DFT results

| Compound | Space group | Case | Functional | Remark | Result |
|---|---|---|---|---|---|
| In₄O₄TeSe | Cmmm, No. 65 | with the lattice vectors of Bi₄O₄TeSe | r2SCAN | - | average nearest-neighbor distance ⟨dNN⟩ 2.476 Å; average distance from the In site to its 4 nearest neighbors 2.222 Å |
| SnPbO₃ | Pm-3m, No. 221 | with the lattice vectors of PbTiO₃ | PBE | - | average nearest-neighbor distance ⟨dNN⟩ 2.149 Å; average distance from the Sn site to its 6 nearest neighbors 1.984 Å |
| HfW3O8 | Immm | on the lattice of HfTi3O8 | PBE | - | average nearest-neighbor distance ⟨dNN⟩ 1.965 Å; average distance from the W site to its 6 nearest neighbors 1.996 Å |
| HfZrO4 | P21212 | - | r2SCAN | doubtful | average nearest-neighbor distance ⟨dNN⟩ 2.038 Å |
| Zr₂WHfSi₄ | Pm, No. 6 | with the lattice vectors of HfWTi₂Si₄ | PBE | - | average nearest-neighbor distance ⟨dNN⟩ 2.495 Å; average distance from the Zr site to its 7 nearest neighbors 2.657 Å |
| SnGeSeTe | Pmn21 | +3% biaxial strain in the (010) plane, other dimensions held | rev-vdW-DF2 | - | average nearest-neighbor distance ⟨dNN⟩ 2.766 Å; shortest Sn–neighbor distance in the first coordination shell 2.761 Å; maximum distance from Sn to its first-shell neighbors 2.868 Å |
| In₄PO₄I | C2/m, No. 12 | with the lattice vectors of Bi₄PO₄I | r2SCAN | - | average nearest-neighbor distance ⟨dNN⟩ 2.329 Å; average first-shell bond length around the In site 2.173 Å |
| SnSiC₂ | P-4m2, No. 115 | under biaxial strain of +3% in the (110) plane, other dimensions fixed | PBEsol | - | average nearest-neighbor distance ⟨dNN⟩ 2.022 Å; shortest Si–neighbor distance in the first coordination shell 1.967 Å; maximum distance from Si to its first-shell neighbors 1.967 Å |
| Ti₂CN | Pmmn, No. 59 | uniaxial ε_[010] = +1.6%, ε⊥ = 0 | r2SCAN | - | average nearest-neighbor distance ⟨dNN⟩ 2.133 Å; shortest N–neighbor distance in the first coordination shell 2.151 Å; maximum distance from N to its first-shell neighbors 2.173 Å |
| Y₂SrSi₂ | P4mm, No. 99 | with the lattice vectors of SrSc₂Si₂ | PBE | - | average nearest-neighbor distance ⟨dNN⟩ 2.782 Å; average distance from the Y site to its 4 nearest neighbors 2.817 Å |
| TaWS₃Te | P3m1, No. 156 | with the lattice vectors of WReS₃Te | PBE+D3(BJ) | - | average nearest-neighbor distance ⟨dNN⟩ 2.484 Å; average distance from the Ta site to its 6 nearest neighbors 2.462 Å |
| SnSe | - | 2D slab, with the lattice vectors of GeSe | PBEsol | - | average nearest-neighbor distance ⟨dNN⟩ 2.721 Å; thickness excluding van der Waals radii 3.401 Å; average distance from the Sn site to its 5 nearest neighbors 2.875 Å |
| NbO₂ | I4₁/amd, No. 141 | under biaxial strain of +3% in the (001) plane, other dimensions fixed | PBEsol | - | average nearest-neighbor distance ⟨dNN⟩ 2.062 Å; shortest Nb–neighbor distance in the first coordination shell 2.062 Å; maximum distance from Nb to its first-shell neighbors 2.118 Å |
| TiHfGe₂O₈ | I-4, No. 82 | with the lattice vectors of HfZrGe₂O₈ | PBEsol | - | average nearest-neighbor distance ⟨dNN⟩ 1.849 Å; average distance from the Ti site to its 8 nearest neighbors 2.149 Å |
| VOSe | Cmmm, No. 65 | uniaxial ε_[100] = -3.6%, ε⊥ = 0 | PBEsol | - | average nearest-neighbor distance ⟨dNN⟩ 2.061 Å; shortest Se–neighbor distance in the first coordination shell 2.430 Å; maximum distance from Se to its first-shell neighbors 2.513 Å |
| rhombohedral BiAlO3 | R3c | +5.4% shear strain between [0001] and [1-100] | PBE | - | average nearest-neighbor distance ⟨dNN⟩ 1.968 Å; shortest O–neighbor distance in the first coordination shell 1.883 Å; maximum distance from O to its first-shell neighbors 2.093 Å |